Crystal  Space group  Theory  Average Bader charge of Ca [e]  Average Bader charge of La [e]  Average Bader charge of Mn [e]  Average Bader charge of Ir [e]  Average Bader charge of O [e]
Ca3LaMn2Ir2O12  P1  r2SCAN+U  1.61  2.15  1.81  1.87  -1.19